DFT results

formula	space group	theory	result
Er5S7	No. 12	r2SCAN	bare conduction-electron plasma energy E_p 2.25 eV; lowest principal unscreened plasma frequency 0.98 eV; lowest bulk plasmon energy 1.27 eV; width of the transparency window above the plasmon 0.18 eV; absorptance averaged over the solar spectrum in the opaque limit 77 %; VLT (10 nm film) 87 %
Mg2Pd3As2	C2/m	r2SCAN	bare conduction-electron plasma energy E_p 4.02 eV; lowest principal unscreened plasma frequency 3.21 eV; lowest bulk plasmon energy 16.12 eV; absorptance averaged over the solar spectrum in the opaque limit 45 %; VLT (10 nm film) 32 %; hyperbolic spectral bandwidth Δ(ħω) 0.00 eV
CaAg2Al	No. 166	r2SCAN	bare conduction-electron plasma energy E_p 6.32 eV; lowest principal unscreened plasma frequency 4.90 eV; lowest bulk plasmon energy 3.31 eV; width of the transparency window above the plasmon 0.00 eV; localized surface plasmon resonance quality factor −ε_1/ε_2 at 633 nm 2.0; absorptance averaged over the solar spectrum in the opaque limit 27 %
HfCd	No. 129	r2SCAN	bare conduction-electron plasma energy E_p 4.67 eV; lowest principal unscreened plasma frequency 4.10 eV; lowest bulk plasmon energy 13.12 eV; localized surface plasmon resonance quality factor −ε_1/ε_2 at 633 nm 0.11; absorptance averaged over the solar spectrum in the opaque limit 42 %; VLT (10 nm film) 23 %
Sr2NiAuIn4	Amm2	r2SCAN	bare conduction-electron plasma energy E_p 4.18 eV; lowest principal unscreened plasma frequency 3.59 eV; lowest bulk plasmon energy 10.95 eV; absorptance averaged over the solar spectrum in the opaque limit 41 %; VLT (10 nm film) 23 %; hyperbolic spectral bandwidth Δ(ħω) 0.00 eV
La6ScAg5	No. 65	r2SCAN	bare conduction-electron plasma energy E_p 2.45 eV; lowest principal unscreened plasma frequency 2.37 eV; lowest bulk plasmon energy 10.78 eV; localized surface plasmon resonance quality factor −ε_1/ε_2 at 633 nm 0.37; absorptance averaged over the solar spectrum in the opaque limit 39 %; VLT (10 nm film) 33 %
Pd3Au2In2	No. 12	r2SCAN	bare conduction-electron plasma energy E_p 6.89 eV; lowest principal unscreened plasma frequency 6.27 eV; localized surface plasmon resonance quality factor −ε_1/ε_2 at 633 nm 0.66; absorptance averaged over the solar spectrum in the opaque limit 32 %; VLT (10 nm film) 37 %; hyperbolic spectral bandwidth Δ(ħω) 0.00 eV
Chevrel-phase TlMo6S8	-	r2SCAN	bare conduction-electron plasma energy E_p 1.41 eV; lowest bulk plasmon energy 21.82 eV; absorptance averaged over the solar spectrum in the opaque limit 63 %; VLT (10 nm film) 32 %; hyperbolic spectral bandwidth Δ(ħω) 0.00 eV; mean imaginary part of the interband dielectric function from 800 to 2500 nm 7.2